Within GW (G0W0@PBE), BaSr2O3 (P-3m1) (-3% uniaxial strain along [0001]) is found to have a theoretical E<sub>g</sub>^dir of 4.177 eV.
Within revTPSS, a two-dimensional crystal of gold(I) bromide is found to have a theoretical E<sub>g</sub>^dir of 0.444 eV.
Within MS2, Sn2SSe3 (P-3m1) is found to have a theoretical E<sub>g</sub>^dir of 1.307 eV.
ordered Sn<sub>0.0625</sub>Ge<sub>0.0625</sub>Si<sub>0.875</sub> (P-42m, no. 111) (uniaxial strain ∥ [001]: +4.5%, transverse dimensions constant) was studied in DFT-PBE, where its theoretical E<sub>g</sub>^dir equals 0.265 eV.